DFT results

A (11-20) slab of O₃ScY (P6₃cm) (Sc₃O₆-terminated, with Y₆O₆ beneath, from the bulk band edges) was studied in HSE, where its electron affinity equals 1.67 eV.

A (110) slab of Al₂BiS₄ (P4/nnc) (terminated by a half-occupied layer of Bi, with S beneath, from the bulk band edges) was studied in r²SCAN, where its electron affinity equals 2.70 eV.